Computed values

InGa3Sb4 in P-4m2, neutral Sb-on-Ga antisite (site 1 of 2), 32-atom cell, from the pure elements; GGA-PBEsol; formation energy 1.56 eV
In2AlSb3 in I-4m2, (100) surface, 6.8 Å film; GGA-PBEsol (remark: doubtful: the gap is so narrow that the bands may be crossed or inverted); computed smallest direct gap 0.556 eV
In2Al2AsSb3 in Pm, no. 6, phosphorus on the arsenic site (PAs) (site 1 of 2), 1/4 substitution; LDA (remark: doubtful: it includes the strain energy of another functional's geometry); substitution energy 0.07 eV
LaAu in Cmcm, (010) surface, 22.7 Å film; GGA-PBEsol; work function 2.75 eV
HfTa3C4 in R-3m; GGA-PBE; lattice constant a 3.191 Å; lattice constant c 31.30 Å
ordered Sb2Se1.5Te1.5 in P-1, no. 2, neutral selenium antisite on the tellurium site (SeTe) (6-fold site), simulation box of 30 atoms; PBE+D3(BJ); mean outward shift of the defect site's first shell of neighbours -0.086 Å; largest shift of a host atom 0.127 Å
In6As3SbP2(10-10) surface in P31m, no. 157, slab thickness = 6.4 Å; GGA-PBEsol; mean distance to the nearest neighbour 2.574 Å; distance between the film's outermost nuclei 4.845 Å; shortest distance between two atoms 2.496 Å
Hf3ZrCN3 in Amm2, no. 38; PBE+SOC (remark: doubtful: it includes the strain energy of another functional's geometry); energy of mixing from Hf4CN3 and Zr4CN3 in the Cmmm structure -6.425 meV/atom
HfTiV2O8 (hafnium titanium vanadium oxide) in Pm, no. 6; GGA-PBE; mean distance from Ti to its 5 nearest neighbours 1.930 Å; mean distance from Hf to its 5 nearest neighbours 2.025 Å
half-Heusler MgCuBi(110) surface in F-43m, no. 216, slab thickness = 6.7 Å; GGA-PBEsol; density of states within about 0.2 eV of the Fermi level 0.326 states/eV per atom
C49 TiSi2(001) surface in Cmcm, no. 63, slab thickness = 7.1 Å; LDA (remark: doubtful: it includes the strain energy of another functional's geometry); surface energy 2.00 J/m2
Ta5NbN6 (tantalum niobium nitride) in Pmm2, no. 25, neutral nitrogen vacancy (VN) (site 3 of 4), 24-atom host supercell, chemical potentials taken from the elemental phases; GGA-PBEsol; formation energy 5.06 eV
Zn4SSeTe2 in P-42m, neutral Se vacancy, 32-atom cell, from the pure elements; r²SCAN; formation energy 3.61 eV
ordered Hf0.5Zr0.5O2(100) surface in Pmmn, no. 59, slab thickness = 7.1 Å; GGA-PBE (remark: doubtful: it includes the strain energy of another functional's geometry); surface energy 1.02 J/m2
AuBeSb (gold beryllium antimonide) in Cmc2_1, no. 36, neutral beryllium antisite on the gold site (BeAu), simulation box of 24 atoms; GGA-PBEsol; mean outward shift of the defect site's first shell of neighbours -0.055 Å; largest shift of a host atom 0.212 Å
AgHF2(11-20) surface in R-3m, no. 166, slab thickness = 5.5 Å; GGA-PBEsol; surface energy 0.20 J/m2